{"formula": "NiF2 (101) on top of CaMgC2O6 (10-11)", "xc": "r2SCAN+rVV10 with HSE06 band edges", "band offset VBM(NiF2) − VBM(CaMgC2O6) [eV]": 0.165, "band offset CBM(NiF2) − CBM(CaMgC2O6) [eV]": -1.04}